First-principles data

With DFT (r2SCAN), we obtain for an Au interstitial defect in zinc-blende GaAs in F-43m (net charge +1 e) a Bader charge of Ga (mean over 2 atoms 2.5 Å from the defect's centre) of 0.67 e, a Bader charge of As (mean over 3 atoms 2.5 Å from the defect's centre) of -0.58 e, a Bader charge of Ga (one atom 2.6 Å from the defect's centre) of 0.66 e, a Bader charge of As (one atom 3.6 Å from the defect's centre) of -0.66 e, a Bader charge of Ga (one atom 3.6 Å from the defect's centre) of 0.67 e and a Bader charge of As (mean over 3 atoms 3.7 Å from the defect's centre) of -0.65 e.